DFT results

We ran r2SCAN+rVV10 on the Sb adatom on single-layer 1T-SnS$_2$ and found that its d$_{TS}$(ad–S), shortest, lowest-barrier hop is 2.38 Å, its height h at the TS of the most favorable hop, above the top atom of the clean surface is 2.13 Å, its Bader charge at the saddle point for the most favorable hop is 0.48 e and its magnitude of the adatom's Hirshfeld spin moment at the transition state of the lowest-barrier hop is 1.12 Bohr magnetons.